Within r2SCAN, an In atom (bonded to 6 O; 3.83 Å from the defect) at an O vacancy holding one H (charge +1; as H on metal; the missing O was bonded to 2 In and 1 Zn; nearest metals Zn at 1.9 Å, In at 1.9 Å, In at 2.1 Å, Zn at 3.4 Å and Zn at 3.5 Å) in a-InZnO (In:Zn = 1:1) (remark: not checked against measurements; a learned potential made the glass; without the cell's charged background, about 0.2 eV higher per unit of positive charge; with the core hole its sign may differ) is found to have an initial-state In 1s binding-energy shift (relative to its element's mean in the defect-free film) of -0.23 eV and an initial-state In 1s binding-energy shift (relative to the same atom without the defect) of -0.03 eV.
a free pair of neutral cesium and mercury atoms (lowest electronic state found, head-on collision, vs. center-of-mass energy) was studied in scalar-relativistic PBE0 (remark: not checked against measurements), where its distance of closest approach (at 1 eV) equals 2.808 Å, its distance of closest approach (at 3 eV) equals 2.386 Å, its distance of closest approach (at 10 eV) equals 1.969 Å, its distance of closest approach (at 30 eV) equals 1.635 Å, its distance of closest approach (at 100 eV) equals 1.310 Å and its distance of closest approach (at 300 eV) equals 1.048 Å.
Within a collision-limit estimate on PBE0-D3(BJ), the gas-phase reaction CuCp(PF3) → CuCp + PF3 (remark: not checked against measurements) is found to have a log10 of an upper bound on the high-pressure rate constant in s⁻¹ (200 °C) of -1.9, a log10 of an upper bound on the high-pressure rate constant in s⁻¹ (300 °C) of 1.8 and a log10 of an upper bound on the high-pressure rate constant in s⁻¹ (400 °C) of 4.4.
Within r2SCAN+rVV10, F-terminated MgO(111) (initial bridging fluorine coverage 13.1 nm⁻²) with 3.3 O per nm² exchanged for 2 F each (in-plane supercell area: 0.92 nm2) (remark: a rebuilt layer, which a real surface needn't reach) is found to have a number of broken back bonds in the cell of 3.
gaseous MoCl4(PMe3)⁻ (quartet, anion of: tetrachloro(trimethylphosphine)molybdenum) was studied in B2GP-PLYP-D3(BJ)//ωB97X-D3(BJ) (remark: the doublet is spin-contaminated, so the true gap may differ much), where its electronic energy of the doublet relative to the quartet equals 0.54 eV.
Within transition-state theory on rev-vdW-DF2//r2SCAN+rVV10, the reaction C6H13S* → C6H13* + S* at a full inhibitor layer of hexanethiol (bound by HexSH → C6H13S* + ½ H2; 5.7 per nm²) on bare ruthenium(0001) (1.57 nm² periodic slab model) (remark: r2SCAN+rVV10 missed its lab check on layers' densities and losses) is found to have a Arrhenius activation energy of the forward reaction (250 °C) of 0.64 eV, a log10 of the rate constant of the forward reaction in s⁻¹ (250 °C) of 7.0 and a log10 of the forward rate per site in s⁻¹, ignoring the reverse reaction (250 °C) of 7.0.
wurtzite Al₀.₆₇Sc₀.₃₃N alloyed with La at 8.33% of the cation sites ((0001) film under -3% biaxial strain, one quasirandom Al₂₈Sc₁₆La₄N₄₈ supercell, lowest of the unconstrained polarization-reversal paths found, 48 f.u. reversed) was studied in r2SCAN+rVV10 (remark: not checked against measurements), where its switching barrier equals 54.7 meV per formula unit.
The reaction Hf(NMe2)4 → Hf(NMe2)3* + NMe2* (dissociative adsorption) on unpassivated β-Si₃N₄(0001) (1.50 nm² simulation cell) was studied in RPBE//r2SCAN+rVV10 (remark: r2SCAN+rVV10 missed its lab check on barriers; a higher saddle may lie on the way; the saddle may be that of another motion), where its activation barrier (from the adsorbed state) equals 0.67 eV and its transition-state energy (relative to the separated reactants) equals -1.86 eV.
Within HSE06-D3(BJ) on r2SCAN+rVV10 geometries, an AbA CbC-stacked heterobilayer of Janus H-WSTe (S-W-Te from bottom to top) on MoSe₂ (bottom-up stacking notation, uppercase anions, strained into a commensurate 1×1 cell) (remark: not checked against measurements) is found to have an electrostatic potential step (vacuum above minus below) of 1476.3 mV.
The reaction Mg(NH2)* + Cl* → Mg vacancy + MgCl(NH2)(g) at a top Mg atom (originally bonded to 5 Cl) on MgCl₂(101̄4) (in-plane supercell area: 1.56 nm2) was studied in ωB97M-V//r2SCAN+rVV10 (remark: not checked against measurements), where its desorption energy of the etch product equals 3.89 eV.
The reaction Si-O + HCl → Si-Cl + H-O of one molecule with one Si-O bond in amorphous organosilica (SiCOH) with a quarter of its siloxane linkages replaced by Si-CH₂-Si (represented by Si₃₂C₁₆O₄₈H₃₂) (one site picked for a low-lying TS, d(Si–O) = 1.63 Å, ∠Si–O–Si = 134°, attacked Si bound to 2 O + 2 C, leaving O to 2 Si) was studied in r2SCAN on r2SCAN+rVV10 geometries (remark: the same calculation in r2SCAN+rVV10 missed its lab check on reaction energies; the glass is a bond-switching model; the attacked bond doesn't fully break), where its reaction energy (from the free gas and the empty glass, negative if favourable) equals 0.88 eV.
face-centered cubic Ag (crystal structure from r2SCAN) was studied in r2SCAN+SOC, where its mean Fermi velocity equals 15.1 ×10⁵ m/s.
The F interstitial in indium gallium zinc oxide (InGaZnO₄) (P2/m, #10) (cation-ordered cell, M = 3 μB at charge +2, M = 2 μB at charge +1, metastable structure in charge state +1) was studied in DD-r2SCAN + one-dimensional multiphonon theory with HSE06 coupling (remark: the same atoms are lower as another defect; from an extrapolated curve; such values missed their lab check badly, and real capture can be far faster), where its direct multiphonon capture cross-section at 300 K (hole capture at charge +1) equals 6.8e-19 cm².
The reaction Si-H + H2 → Si-H + H2 of one molecule with one Si-H bond in a-SiC:H (42 at.% H, Si₄₀C₄₄H₆₀) (attack at a single representative 1.48 Å bond, on a four-coordinate Si with H at 1.48 Å and C at 1.85, 1.87 and 1.89 Å, departing H bound to 1 Si) was studied in r2SCAN on r2SCAN+rVV10 geometries (remark: barely checked against measurements; the glass is a bond-switching model; other bonds change too; probably about 0.2 eV too low, to judge by coupled cluster on molecules), where its transition-state energy (relative to the free gas and the empty glass) equals 2.79 eV and its activation barrier (from the molecule's lowest state beside the bond) equals 2.79 eV.
Within r2SCAN+rVV10, a C atom (in C3H9Si; bonded to 3 H and Si, and to Mo of the surface; one of 2 alike) of reacted SiMe3Cl (split into C3H9Si (on Mo) and Cl (on Mo)) on clean (110) surface of molybdenum (areal coverage of 0.89 per square nanometer) (remark: other products may be lower) is found to have a shortest bond length C-H of 1.09 Å, a longest bond length C-H of 1.13 Å, a bond length C-Si of 1.92 Å, a bond length C-Mo (to the surface) of 2.62 Å and a height above the adsorbate-free surface's top heavy atom of 2.7 Å.
An N atom (bonded to 3 Si at 1.72 to 1.79 Å; 5.7 Å into the amorphous Si3N4 from the interface at the Ga face (0001) of GaN) in a stack of Si₃N₄/GaN (polar faces) was studied in HSE06 (remark: one small model of the interface), where its intrinsic-atomic-orbital (IAO) charge of N (ground state) equals -1.11 e.